At the PBEsol level, orthorhombic TiW2NbC4 (titanium tungsten niobium carbide) [Pmm2, orthorhombic] shows a D(E) averaged from about 0.2 eV below to about 0.2 eV above E_F of 0.679 states/eV per atom. At the LDA level, trigonal Ge2As2O5 [P-3m1, trigonal] (remark: doubtful) shows a D(E) averaged from about 0.2 eV below to about 0.2 eV above E_F of 0.060 states/eV per atom.